## low-density a-InGaZnO4 model with ρ = 5.53 g·cm⁻³, O atom (bonded to 1 In, 1 Ga and 2 Zn; 3.87 Å from the defect) at interstitial H (charge -1; as H on metal; nearest metals Ga at 1.7 Å, Ga at 2.0 Å, Zn at 2.9 Å, Ga at 2.9 Å and Ga at 3.4 Å)
HSE06 on r²SCAN geometries results
remark: such values missed their lab check; a learned potential made the glass; usually not the lowest form at this charge; includes a lasting rearrangement of the glass
oxygen-17 quadrupolar coupling C_Q: -1.78 MHz